[an optimally tuned hybrid (PBE-based, with a spin-orbit correction)] orthorhombic potassium calcium bromide (#62): calculated excess of the least direct gap over the band gap, by the optimally tuned hybrid = 0.00 eV